rock-salt CaTe (Fm-3m), (110) surface, 8.9 Å film by LDA => surface formation energy 0.75 J/m^2
cubic PdSe$_2$, (0 0 1) facet, 12.5 Å film by r2SCAN (remark: doubtful: it includes the strain energy of another functional's geometry) => surface formation energy 0.30 J/m^2
TaVF (Cm), (0 1 0) facet, 7.6 Å film by PBEsol (remark: doubtful: it includes the strain energy of another functional's geometry) => surface formation energy 1.88 J/m^2
ScZnAlO$_4$ (R3m), (11$\bar{2}$0) facet, 4.8 Å film by rigid-ion Morse (force field) => surface formation energy 1.76 J/m^2
ZnSiN$_2$ (P3m1), (11$\bar{2}$0) facet, 6.2 Å film by PET-MAD-S 1.6 (machine-learned potential) => surface formation energy 1.23 J/m^2
beta-GaAlO$_3$, (1 0 0) facet, 17.9 Å film by LDA (remark: doubtful: it includes the strain energy of another functional's geometry) => surface formation energy 0.76 J/m^2
ordered Mg$_{0.25}$Cd$_{0.75}$O (Amm2), (0 1 0) facet, 12.9 Å film by PET-MAD-S 1.6 (machine-learned potential) => surface formation energy 0.90 J/m^2
beta-Ge3N4 (P63/m), (0001) surface, 4.7 Å film by PET-MAD-S 1.6+D3(BJ) (machine-learned potential) => surface formation energy 2.49 J/m^2